Ag$_9$Ca$_2$Sr in R$\bar{3}$m / DFT-r2SCAN / number of electrons in occupied 4d states per Ag atom 9.9 / E$_F$-referenced center of mass of the occupied Ag 4d partial DOS -4.95 eV
AlAgScY in F$\bar{4}$3m / DFT-r2SCAN / number of electrons in occupied 3p states per Al atom 2.8 / E$_F$-referenced center of mass of the occupied Al 3p partial DOS -1.82 eV